hexagonal silicon dioxide (SiO2) (space group P6222, No. 180), biaxial ε∥ = -1%, (11-20) plane / DFT-r2SCAN / conduction-band effective mass 0.53 m₀ [expt.: SiO2 (amorphous): electron mass 0.5 m_e (film, tunnelling effective mass, thermally grown thin oxide, Fowler-Nordheim tunnelling)]
trigonal In4Se3S (space group P3m1, No. 156) / PBEsol+D3 / conduction-band effective mass 0.09 m₀